| formula | system | theory | remark | initial-state ΔBE(O 1s) vs. the O mean in the defect-free film [eV] | initial-state O 1s core-level shift (CLS) from the same atom's binding energy in the pristine structure [eV] |
|---|---|---|---|---|---|
| amorphous Ga-Zn mixed oxide with a molar Ga-to-Zn ratio of 1:5 | O atom (bonded to 1 Ga and 3 Zn; 2.91 Å from the defect) at an O vacancy with one H 2.6 Å away (charge -1; as H on metal; the missing O was bonded to 1 Ga and 2 Zn; the metals nearest to the vacant site are Zn at 1.4 Å, Zn at 1.5 Å, Zn at 1.8 Å, Ga at 2.5 Å and Zn at 2.9 Å) | DFT-r2SCAN | not checked against measurements; a learned potential made the glass; it may ionize in a larger cell; metals trap two of the electrons, and in HSE06 such forms are almost never as stable as charge +1; without the cell's charged background, about 0.2 eV higher per unit of positive charge; with the core hole its sign may differ | 0.59 | 0.02 |